Formula & Symmetry & Case & Method & Result \\
\hline
La$_{4}$Te$_{2}$SeS & No. 10 & Cl on the Se site (Cl$_{\mathrm{Se}}$), on 1 of 4 sublattice sites & r2SCAN & length of lattice vector a 7.609 Å; cell parameter along the b axis 4.376 Å; unit-cell parameter c 7.712 Å; average nearest-neighbor distance at the 6-coordinate dopant site 3.017 Å; per-atom volume change ΔV/V$_{0}$ -0.690 % \\
CsKNa$_{2}$Te$_{2}$ & No. 99 & As on the Te site (As$_{\mathrm{Te}}$) (site 2 of 2), on 1 of 8 sublattice sites & r2SCAN & length of lattice vector a 5.163 Å; unit-cell parameter c 8.479 Å; average nearest-neighbor distance at the 4-coordinate dopant site 3.078 Å; per-atom volume change ΔV/V$_{0}$ -1.392 % \\